Calculations on the (0001) surface of MgIrAsO6 in P-31c (ending in half a plane of Mg over 3 O) with r2SCAN yield an E$_{surf}$ of 0.8 J m-2.

With r2SCAN, we obtain for a (101)-oriented surface of BaHf(PO$_4$)$_2$ in C2/m, No. 12 (O termination above O and 2 O) an E$_{surf}$ of 0.7 J m-2.

With r²SCAN+U, we obtain for the (10-14) surface of MnZr(BO3)2 in R-3 (ending in O over O and MnZrB2O2) an E$_{surf}$ of 1.0 J m-2.

Calculations on a (100)-oriented surface of Hf$_4$ZrN$_5$ in I4/m, No. 87 (half a layer of ZrN termination above HfN) with r2SCAN yield an E$_{surf}$ of 2.1 J m-2.

With r2SCAN, we obtain for a (100)-oriented surface of Hf$_2$GaSb$_3$ in P$\bar{4}$m2, No. 115 (half a layer of HfGaSb termination above HfSb$_2$) an E$_{surf}$ of 1.2 J m-2.

With r2SCAN, we obtain for a (100)-oriented surface of MnPd$_5$S in P4/mmm, No. 123 (half a layer of MnPd$_2$ termination above Pd$_3$S) an E$_{surf}$ of 1.4 J m-2.

With r2SCAN, we obtain for a (001)-oriented surface of monostrontium ruthenate (SrRuO$_3$) in C2/m, No. 12 (Sr termination above O) an E$_{surf}$ of 1.0 J m-2.

Calculations on a (100)-oriented surface of Hf$_5$N$_2$ in C2/c, No. 15 (half a layer of Hf termination above Hf and N) with r2SCAN yield an E$_{surf}$ of 2.2 J m-2.

With r2SCAN, we obtain for a (001)-oriented surface of Y$_2$Mg in Cmcm, No. 63 (Y$_2$Mg termination above Y$_2$Mg) an E$_{surf}$ of 1.0 J m-2.

With r2SCAN, we obtain for a (111)-oriented surface of elpasolite Rb$_2$NaYF$_6$ (half a layer of Na termination above RbF$_3$) an E$_{surf}$ of 0.5 J m-2.

Calculations on a (100)-oriented surface of C15 LuRh$_2$ in Fd$\bar{3}$m, No. 227 (half a layer of Lu termination above 2 Rh) with r2SCAN yield an E$_{surf}$ of 2.0 J m-2.

With r2SCAN, we obtain for a (001)-oriented surface of Sr$_3$La$_2$N$_4$ in C2/m, No. 12 (La termination above N) an E$_{surf}$ of 0.4 J m-2.